DFT results

According to HSE06 hybrid DFT, the NbRh (001) surface in P2/m (4.5 Å thin film) has a computed VBM–CBM gap of 0.00 eV. Experimentally, bulk NbRh (L1_0, P4/mmm) has a band gap of 0 eV (a metal, no gap).